Computed values

crystal  symmetry  method  formation energy [eV/atom]  measured
Zr3SiO8  I-42m  r2SCAN  -3.5  -
MnIrBe2  Fm-3m  r2SCAN  -0.5  -
Sr3Mo2Al3  Cmcm  r2SCAN  -0.2  -
Sr3BiO5  P4/mmm  r2SCAN  -2.2  -
CoAlCrBSe6  R3  r2SCAN  -0.5  -
Cr2MnGe  P4/nmm  r2SCAN  0.0  -
InVTe3  R-3m  r2SCAN+rVV10  -0.5  -
CaFe2ScN3  R3m  r2SCAN  -0.9  -
Ba3RuP3  P1  r2SCAN  -1.1  -
CaMnTiN3  Imm2  r2SCAN  -1.3  -
Re2RuZn2P3  Pm  r2SCAN+rVV10  -0.3  -
CsAgCoF6  P-1  r2SCAN+U  -2.1  -
FeScAlVN4  Pc  r2SCAN  -1.2  -
BiGeS4  P2_12_12  r2SCAN  -0.4  -
Bi4O5S  Pcc2  r2SCAN+rVV10  -1.2  -
ZnGaPS  Pbcn  r2SCAN+rVV10  -0.6  -
W2Ga  Cmcm  r2SCAN  0.2  -
FrFe2Cl7  P-1  r2SCAN+U  -1.3  -
FeO(OH)·H2O  Cmc2_1  r2SCAN+U+rVV10  -1.2  Fe(OH)3 (amorphous): formation enthalpy -196.7 kcal/mol, or -1.219 eV/atom (298 K)
CoIr2S5  C2/m  r2SCAN+rVV10  -0.5  -
NiTi5P2S4  Pmma  PBEsol  -1.3  -
P4S5  P2_12_12_1  r2SCAN+rVV10  -0.1  P4S5 (P21): formation enthalpy -72.8 kcal/mol (298 K)
Th3OsIrGa2  Imm2  r2SCAN  -0.7  -
ScFe6Si6  P6/mmm  PBEsol  -0.6  -